Within PBE, K4RhO4 in I4/m, #87 (compare: mixture) is found to have a volume in PBE of 19.33 Å³ per atom, a formation energy in PBE of -1.167 eV per atom and a largest moment on an atom in PBE of 1.27 μB. Within r2SCAN, Li9Mn4Ge3O16 in R3, #146 is found to have a density of 4.50 g/cm³, an energy above competing phases of 53 meV/atom, a cohesive energy of 4.73 eV/atom and a states at Fermi level of 0.01 per eV per atom. Within r2SCAN+rVV10, Rb2TlAuS2 in C2/c, #15 is found to have a density of 5.47 g/cm³, an energy above competing phases of 51 meV/atom and a cohesive energy of 3.15 eV/atom. Within r2SCAN+rVV10, Tl3BaCl5 in I4/mmm, #139 is found to have a volume of 29.3 Å³ per atom. Within PBE, Ruddlesden-Popper SrSm2Al2O7 is found to have a formation energy of -3.18 eV per atom. Within DD-RSH-CAM with spin-orbit coupling, Rb3As7 in P21, #4 is found to have a theoretical band gap of 2.41 eV. Sr2BiScO6 in P21/c, #14 was studied in PBE, where its volume equals 14.2 Å³ per atom. Within r2SCAN, YbZnIn in P63/mmc is found to have a shear modulus of 38.3 GPa and a Young's modulus of 93 GPa. HgF2 in P-6m2 was studied in G₀W₀@r2SCAN (with r2SCAN's spin-orbit coupling added), where its theoretical least direct gap by G0W0 with spin-orbit coupling equals 2.21 eV and its theoretical excess of the least direct gap over the band gap by G0W0 with spin-orbit coupling equals 0.00 eV. KBa2IO6 in P21/c, #14 was studied in r2SCAN, where its volume equals 16.3 Å³ per atom. Within r2SCAN, Sr2SiS4 in Ama2, #40 (remark: without LO-TO splitting) is found to have a highest zone-center phonon frequency of 532 cm⁻¹. Li2Mn(OH)6 in P31c, #159 was studied in r2SCAN, where its formation energy equals -1.46 eV per atom.